Simulation summary

At the r²SCAN level, tetragonal BaLaMoO₄ [I4mm, #107] shows a net magnetization of 0.00 μB/atom.
At the vdW-DF-cx level, AuTeI [P21/c] shows a net magnetization of 0.00 μB/atom.
At the r²SCAN level, monoclinic Na₉Sm₆NbO₁₆ [P2/m, #10] (remark: 4f moments left out) shows a net magnetization of 0.00 μB/atom.
At the PBE level, monoclinic Mn₇O₁₂ [C2/m, #12] shows a net magnetization of 0.26 μB/atom.